According to HSE06-D3(BJ)//r²SCAN+rVV10, the reaction O-H* + PCl3 → O-PCl2* + HCl on a-Al₂O₃ with a surface OH coverage of 7.2 per nm² (supercell area of 1.11 nm²) (remark: r2SCAN+rVV10 missed its lab check on barriers; a lower path may exist; one patch of a glass that a learned potential made; other bonds change too; the slab has a lower form) has an energy of the transition state with respect to the separated reactants of -0.05 eV.
At the optB88-vdW//rev-vdW-DF2 level, the transfer of one N(CH₃)₂ ligand from adsorbed Al(N(CH₃)₂)2(Me-amd) to the Al/Rh-terminated RhAl(110) surface to leave adsorbed Al(N(CH₃)₂)(Me-amd) (Me-amd: N,N'-dimethylacetamidinate) (remark: this method puts whole depositions too far uphill) shows a reaction energy with each species adsorbed separately of -0.17 eV.
According to r²SCAN+rVV10, a surface Mg atom (bonded to 5 O, and to N of the adsorbate; 0.1 Å above the adsorbate-free surface's top heavy atom) beside intact adsorbed HNMe2 on pristine MgO (100) facet (surface coverage 0.71 nm⁻²) has a smallest bonded Mg–O distance of 2.11 Å, a maximum Mg–O bond length of 2.21 Å and a substrate–adsorbate bond distance d(Mg–N) of 2.28 Å.
According to rev-vdW-DF2//r²SCAN+rVV10, the reaction Ge (adatom) + Si (top layer) → Ge (top layer) + Si (adatom) (incorporation of an adatom) on 2×1-reconstructed clean Si(001) surface at +3.0% biaxial in-plane strain (surface supercell of 2.51 nm²) (remark: not checked against measurements; includes a change in the dimers' buckling and spins) has an energy change on incorporation (negative if favorable) of -0.01 eV.
According to HSE06 ΔSCF on r²SCAN+rVV10 geometries, a surface Si atom (bonded to H and 2 Si, and to In of the adsorbate; 0.1 Å above the adsorbate-free surface's top heavy atom) beside reacted InCl3 (inserted into a surface Si-Si bond) on Si(100)-(2×1), with one H on each dimer atom (coverage 0.85 per nm²) (remark: its lab check passed, but had no case like this; other products may be lower) has a binding energy Eb of the silicon 2p3/2 level with respect to the vacuum level of the surface without adsorbates (calibrated to one measured line) of 104.09 eV and a Si 2p3/2 binding energy shift relative to the substrate peak of 0.17 eV.
According to r²SCAN, hydrogen interstitial (H_i) in a-In-Ga-Zn-O with In:Ga:Zn = 4:1:1 (+1 charge state, hydroxyl O coordinated to Ga (1.98 Å), Zn (2.05 Å) and In (2.23 Å), H 1.56 Å from its second-nearest O) (remark: a learned potential made the glass; this method's wavenumbers just missed their lab check) has a ν_O-H (harmonic) of 2598 cm⁻¹, an oxygen–hydrogen bond length of 1.023 Å and a Bader charge on H of 0.63 e.
According to a mean-field microkinetic model on r²SCAN+rVV10//rev-vdW-DF2 (worse than guessing on published processes), the Mo((CH₃)₃CN)2(N(CH₃)₂)2/O₃ thermal ALD process for Mo on Mo(321) (doses: 10 Pa for 2 s then 100 Pa for 10 s, with 5 s purges) (remark: this model missed its lab check; every site acts as a step edge in the model; the model has no sink for the precursor's carbon, so any that stays limits growth; no sign that the precursor is stable; saturation is unsure, as dense layers rebuild the surface) has an atomic layer deposition window, upper temperature (scanned 50–400 °C) of 400 °C.
At the HSE06 ΔSCF on r²SCAN+rVV10 geometries level, a Cl atom (in ClF; bonded to F, and to O of the surface) of reacted ClF3 (split into ClFO (with O from the slab, with no bond to the surface) and 2 × F (on Si)) on dried amorphous SiO2, with strained, exposed Si and 1.4 free OH per nm² (coverage 0.69 per nm²) (remark: not checked against measurements; one small patch, and a learned potential made the glass; the surface is metastable, as it has a lower form; other products may be lower; less sure, as electrons probably drifted into a level that the hole pulls down) shows a Cl 2p3/2 chemical shift referenced to the chlorine atom bonded to 3 F in the free ClF₃ molecule of -1.89 eV.
According to DD-RSH-CAM + a hydrogenic model with r²SCAN's band mass, F on O's site in wurtzite ZnO (P63mc) (remark: the host's gap may be too wide; this method missed its lab check) has a (+1/0) donor level above the valence band of 3.91 eV and a (+1/0) donor level below the conduction band of 0.03 eV.
According to r²SCAN+rVV10, Ce-doped tetragonal HfO₂ (P42/nmc) with 6.25% of the cation sites substituted (-2% biaxial strain relative to the polar phase's (001) plane, lowest-energy orientation for this phase, one Hf₃₀Ce₂O₆₄ SQS cell) (remark: not checked against measurements) has a direction-averaged optical permittivity of 4.92.
At the RPBE//rev-vdW-DF2 level, the reaction TaI5* + AlH3* → AlH3I* + TaI4* on Al-terminated Al3Ta(110) (remark: further bonds break past the saddle) shows a transition-state energy relative to the separately adsorbed reactants of 0.58 eV.
According to r²SCAN+rVV10, Ta(110)-supported Sb2 cluster (lowest-energy structure lying parallel to the surface) has a minimum Sb–Sb distance within the cluster of 3.05 Å, a shortest distance to a surface Ta atom of 2.77 Å, a net Bader charge of the cluster of -1.10 e, a total Hirshfeld spin moment of the cluster of 0.0 μ_B and an adhesion energy relative to the free cluster frozen in its supported geometry (positive = bound) of 7.62 eV.
According to RPBE on rescaled r²SCAN geometries, a substrate-free layer, 1.91 nm thick, parallel to the (100) plane of titanium nitride TiN (Fm3̄m) (9 monolayers) has a g(EF), electronic density of states per atom at the Fermi level of 0.417 states/(eV atom).
At the ωB97M-V//ωB97X-D3(BJ) level, the loss of H⁻ from RuH(CO)₄ on gas-phase electron attachment to leave neutral Ru(CO)₄ (remark: not checked against measurements) shows an Eth (thermochemical, 0 K) of 1.66 eV.
At the HISS level, extra H atom at an interstitial site near the amorphous HfO₂/amorphous InGaZnO₄ interface (1.8 Å from interface 1 on the amorphous HfO₂ side, bonded to 1 O when charged +1 and to 1 In + 1 Zn when charged -1, EF at the valence-band top of amorphous InGaZnO₄, relative to molecular H₂) (remark: one site in one model; not checked against measurements) shows a ΔHf (q = +1) of -4.12 eV.
According to CCSD(T)//ωB97X-D3(BJ), Br-atom loss on electron ionization of gaseous SnBr₂I (products: SnBrI⁺ + Br + 2 e⁻) (remark: not checked against measurements) has an Eth (thermochemical, 0 K) of 10.54 eV.
At the r²SCAN level, a Zn atom (neighbours O at 1.90, 1.98, 1.98 and 2.05 Å; nearest metal Zn at 2.93 Å; 2.38 Å from the defect) at interstitial H (charge 0; as H on metal; nearest metals Zn at 1.8 Å, Zn at 2.4 Å, Zn at 2.4 Å, Zn at 2.7 Å and Zn at 3.1 Å) in amorphous In-Ga-Zn oxide (In:Ga:Zn = 1:1:2) (remark: a learned potential made the glass; the isotropic part lacks core polarization; this form is never the stable one in HSE06) shows an isotropic value of the ⁶⁷Zn hyperfine A tensor of -14.6 MHz, a smallest-magnitude principal value of the ⁶⁷Zn hyperfine tensor of -11.9 MHz, a ⁶⁷Zn hyperfine coupling Ayy (intermediate-magnitude principal value) of -14.5 MHz and a principal value of A(⁶⁷Zn) with the largest magnitude of -17.4 MHz.
At the PBEsol on r²SCAN+rVV10 geometries level, a (100) 180° domain wall decorated with an oxygen vacancy in tetragonal PbTiO₃ (under SrTiO₃ epitaxial constraint on a and b, charge state +2, defect at (0.5, 0.5, 0) in paraelectric-cell coordinates, wall area per defect 65 Å², wall advancing as a flat plane) (remark: not checked against measurements) shows a ΔE‡ for motion of the undefected domain wall, same area of wall of 0.317 eV.
According to r²SCAN, an O atom (bonded to 3 In and 1 Ga; 2.88 Å from the defect) at interstitial H (charge -1; as a hydroxyl; nearest metals Ga at 2.5 Å, In at 2.6 Å, In at 2.9 Å, Ga at 2.9 Å and In at 3.0 Å) in amorphous InGaZnO₄ with a low mass density of 5.24 g cm⁻³ (remark: not checked against measurements; a learned potential made the glass; metals trap two of the electrons, and in HSE06 such forms are almost never as stable as charge +1; includes a lasting rearrangement of the glass; without the cell's charged background, about 0.2 eV higher per unit of positive charge; with the core hole its sign may differ) has an initial-state O 1s core-level binding energy shift relative to the O average in the defect-free film of 0.43 eV and a defect-induced initial-state shift in the O 1s binding energy of the same atom of 0.31 eV.
At the ωB97M(2)//PBE0-D3(BJ) level, the gas-phase reaction WFCl5 → WFCl4 + Cl shows a bond dissociation enthalpy at 298 K of 216.5 kJ mol⁻¹.
According to harmonic transition-state theory on rev-vdW-DF2, the reaction SiIN(C(CH3)(NCH(CH3)2))(CH(CH3)2)* → SiN(C(CH3)(NCH(CH3)2))(CH(CH3)2)* + I* on Co/Si-terminated CoSi(100) (remark: this method missed its lab check on barriers) has a log10 k_fwd (s⁻¹) at 200 °C of 11.2, a log10 k_fwd (s⁻¹) at 300 °C of 11.6, a log10 k_fwd (s⁻¹) at 400 °C of 11.8 and a log10 of the reverse rate constant in s⁻¹ at 300 °C, per site at unit coverages of 12.2.
At the HSE level, an In atom (bonded to 5 O at 2.06 to 2.36 Å; 6.0 Å into the amorphous InGa3Zn2O8 from the interface) in a stack of HfO₂ on InGa₃Zn₂O₈ (both amorphous) (remark: one small model of the interface) shows an IAO-derived net atomic charge q(In) in the ground state of 1.24 e.
According to rev-vdW-DF2 with HSE06 band edges, a substitutional K impurity at the Ga site in beta-Ga₂O₃ (Wyckoff letter i, multiplicity 4, first shell of 6 O, mean neighbour distance 2.00 Å, atoms exchanged with the pure elements) (remark: a lower state may be missing; not converged with the cell's size; not checked against measurements) has a formation energy ΔEf with the Fermi level at the center of the bandgap of 5.96 eV and a q minimizing the formation energy E_f(q) at EF = Eg/2 above the VBM of -2 e.
At the CCSD(T)//ωB97X-D3(BJ) level, the gas-phase dissociative electron attachment e⁻ + Hf(NMe2)(OH) → Hf(OH) + NMe2⁻ (remark: not checked against measurements) shows an Eth (thermochemical, 0 K) of 3.47 eV.
At the rev-vdW-DF2//r²SCAN+rVV10 level, the reaction O-H* + Ru(EtCp)2 → O-Ru(EtCp)* + EtCpH (Ru(EtCp)2 = bis(ethylcyclopentadienyl)ruthenium) at a full inhibitor layer of butanethiol (bound by BuSH + OH* → C4H9S* + H2O; 3.3 per nm²), less one molecule per cell, on a-HfO₂ with a surface OH coverage of 6.7 per nm² (supercell area of 1.19 nm²) (remark: not checked against measurements; a lower path may exist; one patch of a glass that a learned potential made) shows an energy of the transition state with respect to the separated reactants of 1.28 eV, a barrier height measured from the adsorbed state of 2.27 eV and an increase in TS energy caused by the inhibitor, relative to the uninhibited surface, each at its best site of 0.46 eV.
According to ωB97M-V//ωB97X-D3(BJ), the gas-phase ion-pair formation e⁻ + WSCl3 → WCl3⁺ + S⁻ + e⁻ (remark: not checked against measurements; a ground state's spin is unsure) has an Eth (thermochemical, 0 K) of 10.94 eV.
According to r²SCAN+rVV10, the reaction [C5H13O2Si]* + HfCl4 → Cl* + [C5H13O2Si]HfCl3* at a full inhibitor layer of trimethoxy(propyl)silane (bound by Si(nPr)(OMe)3 + H* → SiC5H13O2* + CH4O; 2.3 per nm²) on monoclinic ZrO₂(1̄11), hydroxylated (4.5 bridging OH per nm²) (supercell area of 1.33 nm²) (remark: not checked against measurements; in the adsorbed product the ligand only bridges to the surface; other bonds change too) has a reaction energy to the adsorbed products, relative to the separated reactants of -0.30 eV.
At the rev-vdW-DF2//r²SCAN+rVV10 level, the reaction ZnCl* + F* + HCl(g) → ZnCl2* + HF(g) at a top Zn atom (originally bonded to 5 F) on (110) ZnF₂ (cell area 1.65 nm²) (remark: not checked against measurements; a state may be metastable) shows a reaction energy of ligand uptake of -0.26 eV.
At the r²SCAN + T-matrix and Boltzmann transport level, a substitutional P impurity at the Ga site in gallium arsenide GaAs (q = +1, 1 unpaired spin, defect density 1e20 cm⁻³, RTA at 300 K without phonon-carrier scattering) (remark: this method missed its lab check on dopants that give free carriers; the defect's scattering is probably a little low; leaves out scattering by the defect's spin or reorientation) shows a phonon frequency at 50% thermal conductivity accumulation of 2.3 THz and a cutoff phonon mean free path for 50% accumulation of κ_lat of 59 nm.
According to r²SCAN, a Zn atom (bonded to 4 O; 3.68 Å from the defect) at interstitial H (charge +1; as a hydroxyl; nearest metals Ga at 2.4 Å, Ga at 2.5 Å, Ga at 2.5 Å, Zn at 2.6 Å and Zn at 2.7 Å) in amorphous Ga-Zn mixed oxide with a molar Ga-to-Zn ratio of 1:1 (remark: such values missed their lab check; a learned potential made the glass) has a ⁶⁷Zn quadrupole coupling C_Q (eQV_zz/h) of -16.6 MHz and an electric field gradient asymmetry parameter of 0.86.
At the harmonic transition-state theory on r²SCAN+rVV10//rev-vdW-DF2 level, the reaction Hf(N(CH3)2)(NH)* → Hf(HN(CH3)2)N* on Hf/N-terminated HfN(100) (remark: the same calculation in rev-vdW-DF2 missed its lab check on barriers; the program warned about an electronic state) shows a log10 k_fwd (s⁻¹) at 200 °C of -9.9, a log10 k_fwd (s⁻¹) at 300 °C of -5.7, a log10 k_fwd (s⁻¹) at 400 °C of -2.8 and a log10 of the reverse rate constant in s⁻¹ at 300 °C of 8.5.
According to r²SCAN+rVV10 on r²SCAN geometries, an excess Co atom in non-crystalline SiO₂ (in charge state +1, mean value across supercells) (remark: the same calculation in r2SCAN missed its lab check; a learned potential made the glass) has an energy barrier to migrate 10 Å from the most stable site of 0.64 eV.